[PBEsol on r2SCAN geometries] Ti2CN in I41/amd, vacancy-assisted chromium migration, alloy with ordered site occupancy, diffusing atom at a Ti lattice site, forming a pair with a missing Ti atom (remark: not checked against measurements): solute–vacancy binding energy (positive = attractive) = 0.17 eV
[optB86b-vdW on r2SCAN geometries] nickel monoaluminide (NiAl) in Pm-3m, vacancy-assisted zirconium migration, initial configuration Zr on Ni site plus V(Ni), ground-state pair has Zr shifted to the Al site (remark: not checked against measurements; the host rearranges differently round the pair and the lone vacancy): solute–vacancy binding energy (positive = attractive) = 0.25 eV
[RPBE on r2SCAN geometries] rhodium aluminide (RhAl) in Pm-3m, vacancy-assisted magnesium migration, Rh-site substitutional–vacancy pair, vacancy also on the Rh site (remark: not checked against measurements): solute–vacancy binding energy (positive = attractive) = 0.19 eV
[DFT-r2SCAN] RuSi in Pm-3m, Ni migration by the vacancy mechanism, on Si's site, paired with a vacancy of Si (remark: not checked against measurements; may not be converged with the cell's size): solute–vacancy binding energy (positive = attractive) = -0.22 eV
[PBEsol on r2SCAN geometries] IrAl in Pm-3m, vacancy-assisted osmium migration, Ir-site substitutional–vacancy pair, vacancy also on the Ir site (remark: not checked against measurements): solute–vacancy binding energy (positive = attractive) = -0.07 eV
[PBEsol on r2SCAN geometries] trimolybdenum silicide (Mo3Si) in Pm-3n, vacancy-assisted manganese migration, Mo-site substitutional–vacancy pair, vacancy also on the Mo site (remark: not checked against measurements): solute–vacancy binding energy (positive = attractive) = -0.18 eV
[optB86b-vdW on r2SCAN geometries] niobium disilicide (NbSi2) in P6222, vacancy-assisted palladium migration, Si-site substitutional–vacancy pair, vacancy also on the Si site (remark: not checked against measurements): solute–vacancy binding energy (positive = attractive) = 0.26 eV
[optB86b-vdW on r2SCAN geometries] Ni2Al3 in P-3m1, vacancy-assisted tin migration, initial configuration Sn on Ni site plus V(Ni), ground-state pair has Sn shifted to the Al site (remark: not checked against measurements; the host rearranges differently round the pair and the lone vacancy): solute–vacancy binding energy (positive = attractive) = 1.20 eV
[PBEsol on r2SCAN geometries] IrSi in Pnma, Zr migration by the vacancy mechanism, on Ir's site, paired with a vacancy of Ir, axes b < a < c (remark: not checked against measurements; may not be converged with the cell's size): solute–vacancy binding energy (positive = attractive) = 0.38 eV
[DFT-r2SCAN] niobium trialuminide (NbAl3) in I4/mmm, vacancy-assisted germanium migration, Al-site substitutional–vacancy pair, vacancy also on the Al site (remark: not checked against measurements): solute–vacancy binding energy (positive = attractive) = 0.39 eV
[RPBE on r2SCAN geometries] niobium(III) nitride (NbN) in P-6m2, vacancy-assisted iron migration, Nb-site substitutional–vacancy pair, vacancy also on the Nb site (remark: not checked against measurements): solute–vacancy binding energy (positive = attractive) = 0.13 eV
[RPBE on r2SCAN geometries] MoSi2 in I4/mmm, Fe migration by the vacancy mechanism, on Mo's site, paired with a vacancy of Mo (remark: not checked against measurements; may not be converged with the cell's size): solute–vacancy binding energy (positive = attractive) = 0.10 eV
[optB86b-vdW on r2SCAN geometries] titanium(IV) carbide (TiC) in Fm-3m, vacancy-assisted palladium migration, C-site substitutional–vacancy pair, vacancy also on the C site (remark: not checked against measurements): solute–vacancy binding energy (positive = attractive) = 0.15 eV
[PBEsol on r2SCAN geometries] ScAl in Pm-3m, Be migration by the vacancy mechanism, on Al's site, paired with a vacancy of Al (remark: not checked against measurements): solute–vacancy binding energy (positive = attractive) = -0.04 eV
[DFT-r2SCAN] nickel disilicide (NiSi2) in Fm-3m, vacancy-assisted cobalt migration, Ni-site substitutional–vacancy pair, vacancy also on the Ni site (remark: not checked against measurements): solute–vacancy binding energy (positive = attractive) = 0.00 eV
[DFT-r2SCAN] iridium(IV) oxide (IrO2) in P42/mnm, vacancy-assisted titanium migration, Ir-site substitutional–vacancy pair, vacancy also on the Ir site (remark: not checked against measurements): solute–vacancy binding energy (positive = attractive) = 0.28 eV
[DFT-r2SCAN] hafnium(III) nitride (HfN) in Fm-3m, vacancy-assisted cadmium migration, N-site substitutional–vacancy pair, vacancy also on the N site (remark: not checked against measurements): solute–vacancy binding energy (positive = attractive) = 0.27 eV
[RPBE on r2SCAN geometries] Mo3Al in Pm-3n, vacancy-assisted germanium migration, initial configuration Ge on Mo site plus V(Mo), ground-state pair has Ge shifted to the Al site (remark: not checked against measurements; the host rearranges differently round the pair and the lone vacancy): solute–vacancy binding energy (positive = attractive) = 1.34 eV
[RPBE on r2SCAN geometries] RuTi in Pm-3m, Ir migration by the vacancy mechanism, on Ru's site, paired with a vacancy of Ru (remark: not checked against measurements): solute–vacancy binding energy (positive = attractive) = 0.15 eV
[PBEsol on r2SCAN geometries] OsAl in Pm-3m, vacancy-assisted rhodium migration, Al-site substitutional–vacancy pair, vacancy also on the Al site (remark: not checked against measurements; a lower, disordered structure isn't counted; in the lowest pair an atom of Os has filled the Al vacancy and left its own site empty): solute–vacancy binding energy (positive = attractive) = 0.92 eV
[DFT-r2SCAN] niobium subnitride (Nb2N) in P-31m, vacancy-assisted osmium migration, Nb-site substitutional–vacancy pair, vacancy also on the Nb site (remark: not checked against measurements): solute–vacancy binding energy (positive = attractive) = 0.53 eV
[DFT-r2SCAN] titanium trialuminide (TiAl3) in I4/mmm, vacancy-assisted molybdenum migration, initial configuration Mo on Al site plus V(Al), ground-state pair has Mo shifted to the Ti site (remark: not checked against measurements; a lower, disordered structure isn't counted; the host rearranges differently round the pair and the lone vacancy): solute–vacancy binding energy (positive = attractive) = 0.85 eV
[optB86b-vdW on r2SCAN geometries] TiSi2 in Fddd, Ir migration by the vacancy mechanism, starting from Ir on Si's site and a vacancy of Si, whose lowest pair has Ir moved to Ti's site, axes a < b < c (remark: not checked against measurements; the host rearranges differently round the pair and the lone vacancy): solute–vacancy binding energy (positive = attractive) = 1.17 eV
[DFT-r2SCAN] vanadium(III) nitride (VN) in P-6m2, vacancy-assisted nickel migration, replacing vanadium, with a vanadium-site vacancy as its partner (remark: not checked against measurements): solute–vacancy binding energy (positive = attractive) = 0.42 eV
[optB86b-vdW on r2SCAN geometries] Ru2Al3 in I4/mmm, vacancy-assisted platinum migration, Ru-site substitutional–vacancy pair, vacancy also on the Ru site (remark: not checked against measurements): solute–vacancy binding energy (positive = attractive) = 0.18 eV
[RPBE on r2SCAN geometries] niobium(IV) carbide (NbC) in Fm-3m, vacancy-assisted germanium migration, C-site substitutional–vacancy pair, vacancy also on the C site (remark: not checked against measurements; the ideal crystal is unstable in this method): solute–vacancy binding energy (positive = attractive) = -0.02 eV
[DFT-r2SCAN] PtAl2 in Fm-3m, Ga migration by the vacancy mechanism, on Al's site, paired with a vacancy of Al (remark: not checked against measurements): solute–vacancy binding energy (positive = attractive) = 0.08 eV